fluorinated monoclinic HfO2(001) surface with 7.6 bridging F atoms per nm², surface Hf atom (bonded to 4 O and 2 F, and to O of the adsorbate; 1.1 Å below the adsorbate-free surface's top heavy atom; one of 2 alike) beside intact adsorbed Mo(CO)6, adsorbate coverage of 0.95 per nm² / HSE06 ΔSCF on r2SCAN+rVV10 geometries (remark: its lab check passed, but had no case like this; one of several forms of this termination; the surface is metastable, as it has a lower form; less sure for a transition metal in a compound) / Hf 4f7/2 core-level shift with respect to the substrate line: 0.17 eV